Calculated properties

At the r2SCAN+rVV10 level, an unsupported 8-cation-layer HfO2 (112) slab cleaved from the tetragonal P42/nmc phase (2 adsorbed H2O per face per 36 Å² surface unit cell, indices based on a 3.6 × 3.6 × 5.2 Å unit cell) (remark: not checked against measurements; it may have no barrier to the lower form; only metastable) shows an energy relative to the bulk monoclinic (P21/c) phase and free H2O at 0 K of 185.9 meV per cation and an energy above the lowest structure found for this film of 78 meV per cation.

At the r2SCAN on r2SCAN+rVV10 geometries level, a free-standing (101) slab of nonpolar orthorhombic (Pbcn) Hf0.5Zr0.5O2 with 8 cation layers (Miller indices referred to a 4.9 × 5.7 × 5.2 Å cell, alternating Hf and Zr planes, 2 H2O adsorbed per 41 Å² cell on each surface) (remark: not checked against measurements; it may have no barrier to the lower form; only metastable) shows an energy relative to the bulk monoclinic (P21/c) phase and free H2O at 0 K of 196.5 meV per cation.